- SrCa2Al [P4/mmm]: r²SCAN heat of formation -0.08 eV atom⁻¹
- CaAg2SnS4 [I-42m]: r²SCAN heat of formation -0.83 eV atom⁻¹
- TaCo2In [Fm-3m]: LDA (remark: doubtful: it includes the strain energy of another functional's geometry) heat of formation -0.12 eV atom⁻¹
- MgZn4O5 [R3m]: GGA-PBEsol heat of formation -1.72 eV atom⁻¹